Calculated properties

When orthorhombic lanthanum indium oxide in Pnma is calculated with G0W0 with the Bethe-Salpeter equation (from r2SCAN), the calculated optical gap E_opt from G_0W_0 plus the Bethe-Salpeter equation is 4.44 eV, the lowest direct excitonic transition energy from G₀W₀ and the Bethe–Salpeter equation is 4.44 eV and the calculated excitonic binding energy entering the optical bandgap is 0.26 eV.
We ran r²SCAN on the ZrZn2Ga (111) surface in P4/mmm and found that its surface energy σ is 1.74 J/m2.
When Cu-site Nb in Cu2GeTeS2 in Imm2 is calculated with r2SCAN, against HSE06's band edges, the EC − ED is 0.58 eV, the depth of the deepest CTL from the closest band edge is 0.42 eV, the defect PL peak position is 0.41 eV and the classical capture barrier is 0.30 eV.
When MgCN3H3 in P63/m is calculated with HSE06, the magnetic moment per atom is 0.00 μB/atom.
When Rb16MgHg7F32 in Pmmm is calculated with r2SCAN0, the E_f is -2.54 eV per atom.
We ran r²SCAN on BaMgO2 in P3121 and found that its magnetic moment per atom is 0.00 μB/atom.
When β-dialuminium titanium pentaoxide is calculated with HSE06, the volume is 10.1 Å³/atom.
We ran r²SCAN on Gd3SbO7 in Cmcm and found that its bulk modulus B0 is 165 GPa.
We ran r²SCAN on the CoTh3Te2 (131) surface in C2/m (non-spin-polarized) and found that its work function is 3.17 eV.
When the hexagonal perovskite Ba8CoNb6O24 (0001) surface is calculated with r²SCAN, the surface energy σ is 0.66 J/m2.
When pyrite-type CdS2 in Pa-3 is calculated with the study of doping limits (r2SCAN+rVV10, against HSE06's band edges), the n-type dopability limit below the conduction-band minimum (CBM) is 1.19 eV, the EF − EV at the p-type doping limit is -0.82 eV and the minimum of the electron and hole doping limits is -0.82 eV.
We ran r2SCAN+rVV10 on AgAlSnTe4 in I-4 and found that its volume is 33.1 Å³/atom.
We ran r²SCAN on EuIn2 in P63/mmc and found that its E_f is -0.65 eV per atom.
We ran r2SCAN+rVV10 on the LaIn3I6 (10-1) surface in P21/c (remark: perhaps lowered by a distortion) and found that its surface energy σ is 0.19 J/m2.
When an interstitial Mg atom in HfZr5C4 in C2/m is calculated with r²SCAN, the binding energy (BE) of one additional Mg atom is -4.27 eV, the single-Mg insertion potential is -2.13 V, the ΔV_rel(Mg_i) is 19.1 Å³ and the change in the cell's net magnetic moment due to a single magnesium interstitial is 0.00 μB.
We ran r²SCAN on Y2Ni3 in Cmce and found that its ρ_calc is 6.80 g/cc, its energy relative to competing phases is 11 meV atom⁻¹, its E_coh is 4.79 eV per atom and its electronic DOS g(EF) is 0.65 per eV per atom.
We ran r²SCAN on NaCeFe4As4 in Cmmm and found that its E_f is -0.51 eV per atom.
We ran r²SCAN on TiRh5 in P4/mmm and found that its bulk modulus B0 is 261 GPa.
When Cd8Al8Sb8Te7Se in P1 is calculated with HSEsol, the calculated band gap with SOC is 1.54 eV, the ρ_calc is 5.18 g/cc and the energy relative to competing phases is 14 meV atom⁻¹.
When a native Li interstitial in ilmenite lithium metaniobate is calculated with the study of a defect in HSE06 (with r2SCAN's lattice and size correction), the donor level below the CBM (HSE06) is 1.00 eV, the acceptor transition level of the defect above the valence band maximum (HSE06) is 4.62 eV and the HSE06 ionization energy of the deepest defect level, measured from the nearer band edge is 1.00 eV.
We ran G0W0@r2SCAN, with the vacuum from r2SCAN on the (0001) surface of KSbO3 in R-3 and found that its IP (G0W0) is 5.69 eV and its electron affinity χ at the G_0W_0 level is 0.10 eV.
We ran r²SCAN on Sc2S in P63/mmc and found that its volume is 20.7 Å³/atom.
We ran r2SCAN+rVV10 on Ba3Cd2In3 in Cmcm and found that its elongation of the equilibrium crystal shape is 1.11, its flatness of the Wulff polyhedron is 1.11, its Wulff area ratio A_{hkl}/A_total for the dominant form is 22 %, its weighted surface energy of the Wulff shape is 0.64 J/m2, its ΔEf (5 nm particle) is -0.335 eV per atom and its equilibrium crystal shape (ECS) sphericity Ψ is 0.93.
We ran the study of adsorption in HSE06+D4 (starting from r2SCAN's structures) on the ZnAlAsS (010) surface in Pca21 and found that its energy of adsorption of sulfur from D4-corrected HSE06 is 0.98 eV.